Calculated properties

Formula	Case	Theory	Remark	Initial-state ΔBE(O 1s) vs. the O mean in the defect-free film [eV]	ΔEB(O 1s, initial state) with respect to the same site in the defect-free cell [eV]
amorphous indium gallium oxide with an atomic In:Ga ratio of 1:2	O atom (bonded to 1 In and 2 Ga; 3.33 Å from the defect) at an O vacancy (charge 0; the missing O was bonded to 2 In and 1 Ga; nearest metals In at 1.8 Å, Ga at 1.8 Å, In at 2.5 Å, Ga at 3.6 Å and Ga at 3.6 Å)	r2SCAN meta-GGA	not checked against measurements; a learned potential made the glass; with the core hole its sign may differ	-0.85	0.01
amorphous gallium zinc oxide with an atomic Ga:Zn ratio of 2:1	O atom (bonded to 2 Ga and 1 Zn; 2.60 Å from the defect) at an O vacancy (charge 0; the missing O was bonded to 2 Ga and 1 Zn; nearest metals Ga at 1.2 Å, Ga at 1.5 Å, Zn at 2.7 Å, Ga at 3.5 Å and Zn at 3.6 Å)	r2SCAN meta-GGA	not checked against measurements; a learned potential made the glass; includes a lasting rearrangement of the glass; with the core hole its sign may differ	-0.14	0.10
amorphous 1:2:1 indium-gallium-zinc oxide	O atom (bonded to 2 In and 1 Ga; 2.89 Å from the defect) at interstitial H (charge -1; as a hydroxyl; nearest metals In at 2.7 Å, In at 2.9 Å, Ga at 3.1 Å, Ga at 3.2 Å and In at 3.2 Å)	r2SCAN meta-GGA	not checked against measurements; a learned potential made the glass; metals trap two of the electrons, and in HSE06 such forms are almost never as stable as charge +1; includes a lasting rearrangement of the glass; without the cell's charged background, about 0.2 eV higher per unit of positive charge; with the core hole its sign may differ	-0.32	0.01
amorphous 3:1:1 indium-gallium-zinc oxide	O atom (bonded to 1 In, 1 Ga and 1 Zn; to 3 In and 1 Ga without the defect; 3.30 Å from the defect) at interstitial H (charge -1; as a hydroxyl; nearest metals Ga at 2.4 Å, Ga at 2.4 Å, In at 3.0 Å, In at 3.0 Å and Zn at 3.3 Å)	r2SCAN meta-GGA	not checked against measurements; a learned potential made the glass; metals trap two of the electrons, and in HSE06 such forms are almost never as stable as charge +1; includes a lasting rearrangement of the glass; without the cell's charged background, about 0.2 eV higher per unit of positive charge; with the core hole its sign may differ	0.47	0.33
amorphous 1:1:4 indium-gallium-zinc oxide	O atom (neighbours Zn at 1.99 Å (which has 4 O), In at 2.14 Å (6 O), In at 2.21 Å (5 O), In at 2.44 Å (6 O); 2.55 Å from the defect) at an O vacancy holding one H (charge -1; as H on metal; the missing O was bonded to 1 In and 2 Zn; nearest metals Zn at 1.6 Å, Zn at 1.8 Å, In at 1.8 Å, In at 2.8 Å and Zn at 2.8 Å)	r2SCAN meta-GGA	not checked against measurements; a learned potential made the glass; metals trap two of the electrons, and in HSE06 such forms are almost never as stable as charge +1; without the cell's charged background, about 0.2 eV higher per unit of positive charge; with the core hole its sign may differ	-0.38	-0.47
amorphous indium zinc oxide with an atomic In:Zn ratio of 2:1	O atom (bonded to 2 In and 2 Zn; 3.03 Å from the defect) at interstitial H (charge -1; as H on metal; nearest metals Zn at 1.6 Å, Zn at 2.2 Å, Zn at 2.7 Å, In at 2.8 Å and Zn at 3.0 Å)	r2SCAN meta-GGA	not checked against measurements; a learned potential made the glass; usually not the lowest form at this charge; includes a lasting rearrangement of the glass; without the cell's charged background, about 0.2 eV higher per unit of positive charge; with the core hole its sign may differ	-0.24	-0.11
amorphous 2:3:1 indium-gallium-zinc oxide	O atom (bonded to 1 In and 2 Ga; 2.98 Å from the defect) at interstitial H (charge -1; as H on metal; nearest metals Ga at 1.7 Å, In at 1.9 Å, Ga at 2.8 Å, Ga at 3.0 Å and Ga at 3.0 Å)	r2SCAN meta-GGA	not checked against measurements; a learned potential made the glass; usually not the lowest form at this charge; without the cell's charged background, about 0.2 eV higher per unit of positive charge; with the core hole its sign may differ	0.00	0.10
amorphous In-Ga-Zn oxide (In:Ga:Zn = 10:1:1)	O atom (bonded to 2 In and 1 Ga; 1.92 Å from the defect) at an O vacancy (charge +2; the missing O was bonded to 3 In and 1 Ga; nearest metals Ga at 2.0 Å, In at 2.3 Å, In at 2.4 Å, In at 2.9 Å and In at 3.5 Å)	r2SCAN meta-GGA	not checked against measurements; a learned potential made the glass; includes a lasting rearrangement of the glass; without the cell's charged background, about 0.2 eV higher per unit of positive charge; with the core hole its sign may differ	-0.08	-0.37
amorphous In-Ga-Zn oxide (In:Ga:Zn = 2:1:3)	O atom (bonded to 1 In and 3 Zn; 2.72 Å from the defect) at interstitial H (charge -1; as a hydroxyl; nearest metals Zn at 2.3 Å, Zn at 2.4 Å, Ga at 2.7 Å, Zn at 2.9 Å and Ga at 3.0 Å)	r2SCAN meta-GGA	not checked against measurements; a learned potential made the glass; it may ionize in a larger cell; metals trap two of the electrons, and in HSE06 such forms are almost never as stable as charge +1; without the cell's charged background, about 0.2 eV higher per unit of positive charge; with the core hole its sign may differ	-0.50	-0.40
amorphous InGaZnO4 (cooled at 3 K/ps)	O atom (neighbours Ga at 1.77 Å (which has 3 O), Zn at 1.96 Å (4 O), In at 2.19 Å (5 O); 3.48 Å from the defect) at an O vacancy (charge +2; the missing O was bonded to 1 Ga and 2 Zn; nearest metals Zn at 2.2 Å, Ga at 2.7 Å, Zn at 2.8 Å, Zn at 3.0 Å and Ga at 3.5 Å)	r2SCAN meta-GGA	not checked against measurements; a learned potential made the glass; includes a lasting rearrangement of the glass; without the cell's charged background, about 0.2 eV higher per unit of positive charge; with the core hole its sign may differ	0.65	1.10
amorphous 3:2:1 indium-gallium-zinc oxide	O atom (bonded to 1 In and 2 Ga; 3.52 Å from the defect) at interstitial H (charge -1; as H on metal; nearest metals Zn at 1.7 Å, In at 2.0 Å, Ga at 3.0 Å, In at 3.3 Å and Zn at 3.4 Å)	r2SCAN meta-GGA	not checked against measurements; a learned potential made the glass; usually not the lowest form at this charge; includes a lasting rearrangement of the glass; without the cell's charged background, about 0.2 eV higher per unit of positive charge; with the core hole its sign may differ	-0.12	-0.19
amorphous 4:1:1 indium-gallium-zinc oxide	O atom (bonded to 2 In and 1 Ga; 3.20 Å from the defect) at interstitial H (charge -1; as H on metal; nearest metals In at 1.8 Å, In at 3.1 Å, In at 3.4 Å, In at 3.5 Å and In at 3.5 Å)	r2SCAN meta-GGA	not checked against measurements; a learned potential made the glass; usually not the lowest form at this charge; without the cell's charged background, about 0.2 eV higher per unit of positive charge; with the core hole its sign may differ	-0.14	-0.17
amorphous gallium zinc oxide with an atomic Ga:Zn ratio of 1:5	O atom (bonded to 4 Zn; 3.32 Å from the defect) at interstitial H (charge +1; as a hydroxyl; nearest metals Zn at 2.4 Å, Zn at 2.6 Å, Zn at 3.1 Å, Ga at 3.1 Å and Zn at 3.1 Å)	r2SCAN meta-GGA	not checked against measurements; a learned potential made the glass; without the cell's charged background, about 0.2 eV higher per unit of positive charge; with the core hole its sign may differ	0.10	-0.01
amorphous 5:1:6 indium-gallium-zinc oxide	O atom (bonded to 1 In and 3 Zn; 2.82 Å from the defect) at two interstitial H from a split H2 (charge 0; as one H on metal and a hydroxyl; the metals nearest to either H are Zn at 1.7 Å, Zn at 1.8 Å, In at 2.7 Å, Zn at 2.7 Å and Zn at 2.7 Å)	r2SCAN meta-GGA	not checked against measurements; a learned potential made the glass; with the core hole its sign may differ	-0.15	-0.07
amorphous In-Ga-Zn oxide (In:Ga:Zn = 1:3:6)	O atom (neighbours Ga at 1.82 Å (which has 4 O), Zn at 1.92 Å (4 O), In at 2.15 Å (5 O); 2.73 Å from the defect) at an O vacancy with one H 2.3 Å away (charge -1; as H on metal; the missing O was bonded to 1 Ga and 3 Zn; the metals nearest to the vacant site are Ga at 1.5 Å, Zn at 1.7 Å, Zn at 1.7 Å, Zn at 2.6 Å and In at 3.4 Å)	r2SCAN meta-GGA	not checked against measurements; a learned potential made the glass; metals trap two of the electrons, and in HSE06 such forms are almost never as stable as charge +1; without the cell's charged background, about 0.2 eV higher per unit of positive charge; with the core hole its sign may differ	-0.41	-0.36
amorphous In-Ga-Zn oxide (In:Ga:Zn = 3:1:2)	O atom (bonded to 2 In and 1 Zn; to 2 In and 2 Zn without the defect; 2.79 Å from the defect) at an O vacancy with one H 4.0 Å away (charge -1; as H on metal; the missing O was bonded to 2 In and 2 Zn; the metals nearest to the vacant site are In at 1.3 Å, In at 1.7 Å, In at 2.8 Å, Zn at 3.8 Å and Ga at 3.8 Å)	r2SCAN meta-GGA	not checked against measurements; a learned potential made the glass; metals trap two of the electrons, and in HSE06 such forms are almost never as stable as charge +1; without the cell's charged background, about 0.2 eV higher per unit of positive charge; with the core hole its sign may differ	-0.67	-0.55